## monoclinic Cu2CoSbO5 (P21/c, #14)
r2SCAN+U+rVV10 results
crystallographic density D_x: 6.01 g/cm3
decomposition energy (negative if stable): 113 meV/atom

## orthorhombic YMnInO5 (Pnma, #62)
r2SCAN+U results
crystallographic density D_x: 5.86 g/cm3
decomposition energy (negative if stable): 27 meV/atom

## TiPd3Si3 (C2/c)
r²SCAN results
crystallographic density D_x: 7.33 g/cm3
decomposition energy (negative if stable): 77 meV/atom
cohesion energy: 5.02 eV/atom
electronic density of states at the Fermi level N(E_F): 0.40 per eV per atom

## monoclinic PdHf2O5 (C2, #5)
r²SCAN results
crystallographic density D_x: 9.55 g/cm3
decomposition energy (negative if stable): 62 meV/atom
cohesion energy: 6.81 eV/atom
electronic density of states at the Fermi level N(E_F): 0.07 per eV per atom